DFT results

With r2SCAN, we obtain for Cu₄PtY (space group F4̄3m) a mean Bader atomic volume of yttrium of 13.3 Å^3, a mean Bader atomic volume of platinum of 21.9 Å^3 and a mean Bader atomic volume of copper of 12.6 Å^3. With r2SCAN, we obtain for InLa₆Sn₂ (space group P6̄2m) a minimum lanthanum–indium bond distance d_min of 3.27 Å and a minimum lanthanum–tin bond distance d_min of 3.30 Å. Calculations on ordered Ta₀.₅Nb₀.₅Te₂ (space group P6̄m2) with r2SCAN+rVV10 yield a theoretical E_g of 0.00 eV. Calculations on Au₄Zn₃ (space group I4/mmm) with r2SCAN yield an Au 5d electron count per atom (filled states) of 9.8, a gold 5d band centre (filled states only, Fermi level at zero) of -4.75 eV, a Zn 3d electron count per atom (filled states) of 10 and a zinc 3d band centre (filled states only, Fermi level at zero) of -7.68 eV. With r2SCAN, we obtain for Ag₂AuCa₈ (space group C2/m) an atomic volume of 34.3 Å^3/atom. Calculations on BiLuO₄ (space group I4₁/a) with r2SCAN shifted to the HSE06 gap yield a n_∞ of 2.33, a high-frequency dielectric constant ε_∞ of 5.44, a refractive index n (λ = 589 nm) of 2.56, a double refraction at long wavelengths of 0.136, a birefringence Δn at 589 nm of 0.171 and a direct absorption edge (α = 1 μm⁻¹) of 2.34 eV. Calculations on MgZnIn2F6 (space group Fm-3m) with r2SCAN yield a F 2p electron count per atom (filled states) of 5.7 and a band center ε_2p − E_VBM of occupied F states of -4.64 eV. Calculations on BaCaO₃Zn (space group Cmcm) with r2SCAN yield a CBM effective mass of 0.43 m_e. With r2SCAN, we obtain for NiRuZr₄ (space group I422) an interband imaginary permittivity ε″ at 3 eV of 16 and an interband imaginary permittivity ε″ at 5 eV of 8.6. With r2SCAN+rVV10, we obtain for C₁₄H₂₀N₂O₃S (space group P1̄) a V_zz at the S nucleus of 6.46 ×10²¹ V/m², an asymmetry parameter of the electric field gradient at S of 0.17, a S quadrupolar coupling magnitude of 10.8 MHz and a highest zero-field quadrupole resonance frequency of the S nuclei of 5.45 MHz. Calculations on NaLiSr2H6 (space group Fm-3m) with r2SCAN yield an atomic volume of 12.2 Å^3/atom. With r2SCAN, we obtain for GaMoRh₆ (space group P4/mmm) a formation energy from the elements of -0.33 eV per atom.